Mn₂NiAl₃ intermetallic (space group P4/mmm) by r2SCAN meta-GGA (remark: doubtful) -> V/N 12.9 A^3/atom
MoNiAl₂ intermetallic (space group P4mm) by GGA-PBEsol (remark: without LO-TO splitting) -> highest-frequency Γ mode without LO–TO splitting 318 cm^-1
V₂Ta₂CN₃ (space group Pmm2) by MACE-MPA-0 (machine-learned potential) -> bulk modulus B 335 GPa
TaVGe (space group Imma) by HSE06 hybrid DFT -> V/N 14.9 A^3/atom
Ca₆NiPd₂In₃ intermetallic (space group Cmmm) by HISS -> near-Fermi-level density of states (DOS, window half-width ≈ 0.4 eV) 0.397 states/eV per atom, highest Γ-point phonon frequency of the simulation cell 204.8 cm^-1
GaIn₃P₃Sb (space group R3m), +1.5% uniaxial strain parallel to [11̄00] by r2SCAN+SOC -> computed energy band gap 0.21 eV
AgCuAu₂Ba₄As₄ (space group Imm2) by rMS-RPBEl (remark: doubtful: it includes the strain energy of another functional's geometry) -> formation energy -0.89 eV/atom
LuY₄ intermetallic (space group I4/m) by PET-OMAD-S (machine-learned potential) -> bulk modulus B 39 GPa